crystal & symmetry & system & functional & remark & result & expt. \\
\hline
TaNbGe & Fmmm & - & HSE06 & - & lowest zone-centre optic mode frequency (negative when imaginary) 38.31 cm-1 & - \\
Nb$_{2}$WVC$_{4}$ & Cm & - & PET-OMat-S (machine-learned potential) & - & lowest zone-centre optic mode frequency (negative when imaginary) 146.2 cm-1 & - \\
scheelite-type YVO4 & I41/a & -3% biaxial strain in the (100) plane, other dimensions held & PBEsol & - & lowest zone-centre optic mode frequency (negative when imaginary) 152.2 cm-1; direction-averaged optical dielectric constant 5.248; directionally averaged long-wavelength refractive index 2.291 & unstrained YVO4 (zircon type, I41/amd): refractive index 1.98 (at 589 nm, synthetic) \\
Ru$_{2}$PtAl$_{3}$ & P4/mmm & - & PBEsol & - & lowest zone-centre optic mode frequency (negative when imaginary) 89.03 cm-1; e-ph resistivity at 300 K (I ∥ ab) 8.028 micro-ohm cm; phonon contribution to the c-axis resistivity at 300 K 12.21 micro-ohm cm; conduction-electron mean free path at 300 K 15.50 nm & - \\
InGa4N5 & Imm2 & - & PBEsol & - & lowest zone-centre optic mode frequency (negative when imaginary) 98.32 cm-1 & - \\
B2Al4N3As3 & P3m1 & - & r2SCAN & - & lowest zone-centre optic mode frequency (negative when imaginary) -28.21 cm-1 & - \\
alpha-elemental nitrogen & Pa$\bar{3}$ & at 4.5 GPa & vdW-DF3-opt1 & doubtful: the result may have an error that comes from the set-up or the analysis & lowest zone-centre optic mode frequency (negative when imaginary) 40.19 cm-1 & - \\
CrB-type tantalum monoboride & - & +0.75% uniaxial strain along [001] & r2SCAN & - & lowest zone-centre optic mode frequency (negative when imaginary) 169.5 cm-1 & - \\
W$_{4}$Nb$_{2}$C$_{3}$Si$_{3}$ & P3m1 & - & PET-MAD-S 1.6 (machine-learned potential) & - & lowest zone-centre optic mode frequency (negative when imaginary) 54.72 cm-1 & - \\
TiGaSi & Cmcm & at 3 GPa & r2SCAN & - & lowest zone-centre optic mode frequency (negative when imaginary) 113.7 cm-1 & - \\
Ga2Al3Sb5 & I-4m2 & - & PET-MAD-S 1.6 (machine-learned potential) & - & lowest zone-centre optic mode frequency (negative when imaginary) 44.70 cm-1; average κ$_{L}$ at 300 K 31.72 W/m·K; lattice contribution to the thermal conductivity normal to the c axis at 300 K 35.55 W/m·K; average κ$_{L}$ at 300 K (isotopically pure) 32.23 W/m·K & - \\
Pd$_{2}$Au$_{3}$In$_{3}$ & P$\bar{6}$2m & - & r2SCAN & - & lowest zone-centre optic mode frequency (negative when imaginary) 29.66 cm-1 & - \\